First-principles data

Crystal; Method; Separation work [J m⁻²]; Shortest interfacial contact distance [Å]; Interfacial dipole [eV]
KAs(010) on As2Se3(010); r2SCAN+rVV10; 0.33; 3.09; -1.86